Computed values

Within PBEsol on r2SCAN+rVV10 geometries, an M-phase (P21/c) Hf$_{0.5}$Zr$_{0.5}$O$_{2}$ (110) film with 8 layers of metal ions and vacuum on both sides (Hf and Zr in alternate planes, with 1 × (O added as a peroxide) on each face per 38 Å² cell) (remark: not checked against measurements) is found to have an E$_{surf}$ (mean of both faces, relative to the crystal and free O2 at 0 K) of 1.5 J/m2, a formation energy relative to monoclinic P21/c bulk and gas-phase O$_{2}$ at 0 K of 444.0 meV per cation, an E$_{rel}$ of the parent crystal (reference: bulk monoclinic P21/c) of 0.1 meV per cation, a surface peroxide formation energy E$_{f}$ per extra O atom (bare slab reference, O$_{2}$ reservoir, negative if favorable) of 0.093 eV and a magnitude of the vacuum-level offset between the two faces of 0.08 eV.